At the r²SCAN level, an In atom (bonded to 5 O; to 6 O without the defect; 2.69 Å from the defect) at an O vacancy (charge +2; the missing O was bonded to 2 In, 1 Ga and 1 Zn; nearest metals Zn at 2.0 Å, Ga at 2.5 Å, In at 2.6 Å, In at 2.7 Å and Ga at 2.8 Å) in a-In–Ga–Zn–O with cation ratio In:Ga:Zn = 2:1:2 (remark: such values missed their lab check, which had only other elements; a learned potential made the glass) shows a ¹¹⁵In NMR quadrupolar coupling parameter C_Q of -203 MHz and a quadrupolar asymmetry of 0.44.
At the LAK on r2SCAN geometries level, an In atom (neighbours O at 2.01, 2.04, 2.18, 2.28 and 2.31 Å; nearest metal Zn at 3.06 Å; 2.42 Å from the defect) at an O vacancy (charge +2; the missing O was bonded to 3 In and 1 Zn; nearest metals Zn at 2.1 Å, In at 2.4 Å, In at 2.5 Å, In at 2.6 Å and In at 3.1 Å) in a-InZnO (In:Zn = 5:1) (remark: such values missed their lab check, which had only other elements; a learned potential made the glass) shows a ¹¹⁵In NMR quadrupolar coupling parameter C_Q of -440 MHz and a quadrupolar asymmetry of 0.50.